Cd₂SSe₂TeZn₂ (Amm2, No. 38); PET-MAD-S 1.6 (machine-learned potential); Hill-averaged shear modulus GH 20.50 GPa; E_VRH 54.36 GPa; maximum phonon frequency at Γ (simulation cell) 264.0 cm⁻¹; ΔE_mix vs. Amm2 Cd₂Zn₂STe₃ and Amm2 Cd₂Zn₂SSe₃ 15.23 meV per atom; νH 0.326; aggregate compressional wave velocity VP 3.862 km s⁻¹